| Compound | Symmetry | System | Theory | Remark | Result |
|---|---|---|---|---|---|
| reaction 2 Ni(iPr-amd)2(g) + 7 Al(CH3)3(g) → Ni2Al3(s) + 4 Al(iPr-amd)(CH3)2(g) + 13/3 CH3CCH(g) + 65/6 H2(g) | - | iPr-amd: N,N'-diisopropylacetamidinate | ωB97M-V with measured sublimation enthalpies and rev-vdW-DF2's formation energy of the solid | this method missed its lab check | enthalpy of reaction at 298 K -0.27 eV |
| (111) surface of silicon with every outermost atom terminated by a single bromine atom | - | etch step (*Si)3SiBr + H2O(g) → (*Si)3Si(OH) + HBr(g) (H2O replacing Br), cell area 1.15 nm² | rev-vdW-DF2//r2SCAN+rVV10 | r2SCAN+rVV10 missed its lab check on barriers; a higher saddle may lie on the way | reaction barrier measured from the adsorbed initial state 1.50 eV; ΔE_TS vs. isolated reactants 1.35 eV; activation energy of the reverse reaction starting from the adsorbed products 1.53 eV |
| low-density a-InGaZnO₄ (ρ = 4.75 g/cm³) | - | O atom (of those within 4 Å) whose 1s level changes most at an O vacancy (charge +2) | LAK ΔSCF on r2SCAN geometries | not checked against measurements; a learned potential made the glass; without the cell's charged background, about 0.2 eV higher per unit of positive charge; some sites aren't minima in HSE06; some sites include a lasting rearrangement of the glass | mean O 1s binding energy of 36 sites minus that of all O atoms in the defect-free film 0.52 eV; minimum ΔE_B(O 1s) over 36 sites, referenced to the mean for O in the defect-free film -0.26 eV; E_b(O 1s, highest of 36 sites) − E_b(O 1s, defect-free film mean) 1.17 eV; average O 1s binding energy of the 5 sites bonded to 2 In and 1 Ga minus the average for O in the defect-free film 0.26 eV |
| diamond-cubic Ge | Fd-3m | Al on Ge's site next to interstitial Li, at the measured lattice, charge 0, C3v symmetry, local vibrational mode: the highest of 4, shared by the defect's Al and Li | r2SCAN | - | mode frequency (harmonic) 451 cm^-1; harmonic vibrational frequency (64-site supercell, single k-point) 460 cm^-1; harmonic mode frequency ω (defect Li as ⁶Li instead of ⁷Li) 461 cm^-1 |